Simulation summary

We ran DFT (PBEsol) on AlGaNb2O8 (space group Cm) and found that its ΔE_mix vs. C2/m GaNbO4 and C2/m AlNbO4 is 4.620 meV per atom.